Calculated properties

tetragonal intermetallic MoRu<sub>3</sub>Al<sub>2</sub> [P4/mmm], (110) surface, 6.3 Å film; HSEsol (remark: doubtful: it includes the strain energy of another functional's geometry); γ<sub>surf</sub> 2.90 J/m^2
VCo2Ga3 [P4/mmm], (110) surface, 5.9 Å film; r2SCAN meta-GGA (remark: doubtful); γ<sub>surf</sub> 1.47 J/m^2
orthorhombic TiVO<sub>4</sub> (titanium vanadium oxide) [Pca2<sub>1</sub>], Cr substituting for vanadium, 12.5% Cr; GGA-PBEsol; cell spin magnetic moment 9 μ_B; highest spin magnetic moment among all atomic sites 2.235 μ_B
Sc6AgTe2 [P-62m], (10-10) surface, 13.5 Å film; r2SCAN meta-GGA; workfunction 3.53 eV
monoclinic TaIrO<sub>4</sub> (tantalum iridium oxide) [C2/m], neutral Ta vacancy, 48-atom cell, from the pure elements; DFT-LDA (remark: doubtful: it includes the strain energy of another functional's geometry); formation energy 10.11 eV
orthorhombic intermetallic HfZn<sub>2</sub>Ga<sub>2</sub> [Cmcm]; optPBE-vdW; density of states N(E) averaged over approximately E<sub>F</sub> ± 0.2 eV 0.329 states/eV per atom
trigonal intermetallic RhSn [P-3m1], Co substituting for Rh, 1 in 18; HSE06 hybrid DFT; substitution energy 1.82 eV
rhombohedral Cd<sub>2</sub>YSbO<sub>6</sub> [R3], Sn substituting for Sb, 1 in 4; r2SCAN+D3(BJ)-ATM; theoretical largest eigenvalue gap in the neighborhood of the Fermi level 2.484 eV; theoretical energy gap between occupied and unoccupied states 0.000 eV
rhombohedral intermetallic AgSnBi [R-3m], (11-20) surface, 9.0 Å film; r2SCAN+SOC; workfunction 4.42 eV
Sc<sub>3</sub>Se (scandium selenide), (001) slab, about 8 Å thick; r2SCAN meta-GGA; density of states N(E) averaged over approximately E<sub>F</sub> ± 0.2 eV 1.125 states/eV per atom
Sr3Mg2 [P4/mbm], La substituting for Sr (14-fold site), 1 in 24; GGA-PBEsol; density of states N(E) averaged over approximately E<sub>F</sub> ± 0.4 eV 1.117 states/eV per atom
Ag6Mo2O7F3Cl [P3m1], N substituting for O (site 2 of 3), 1 in 14; GGA-PBEsol; theoretical largest eigenvalue gap in the neighborhood of the Fermi level 1.334 eV; theoretical energy gap between occupied and unoccupied states 0.000 eV
monoclinic ordered In<sub>0.25</sub>Al<sub>0.75</sub>P<sub>0.75</sub>As<sub>0.25</sub> [Cm], neutral In vacancy, 48-atom cell; GGA-PBEsol; cell spin magnetic moment 0.997 μ_B; highest spin magnetic moment among all atomic sites 0.319 μ_B
tetragonal intermetallic YHf<sub>2</sub>Rh<sub>3</sub> [P4/mmm], neutral Y vacancy, 24-atom cell; HSE06 hybrid DFT; density of states N(E) averaged over approximately E<sub>F</sub> ± 0.4 eV 0.478 states/eV per atom
monoclinic Mg<sub>2</sub>TaN<sub>3</sub> (magnesium tantalum nitride) [C2/m]; optPBE-vdW; bulk modulus B 188 GPa
tetragonal Ca<sub>2</sub>Ir<sub>4</sub>NiP<sub>3</sub> (calcium iridium nickel phosphide) [P-4m2], neutral Ca vacancy, 30-atom cell; r2SCAN meta-GGA; average nearest-neighbor outward relaxation at the defect site -0.015 Å; largest displacement magnitude among host-lattice atoms 0.055 Å